[PBEsol+D3(BJ)] SnSSe (Pccm): relative energy vs. the Ima2 ordering with 71% heteroatomic pairs = 1.525 meV/atom